When a substitutional Zr impurity at the Sc site (Zr_{Sc}) in C14 ScOs₂ (8.33% Zr) is calculated with GGA-PBE, the mean density of states in a window of roughly ±0.4 eV centred on E_F is 0.934 states/eV per atom. When Na₃Li₂ReO₆ (C2) is calculated with r²SCAN, the formation energy is -1.99 eV per atom.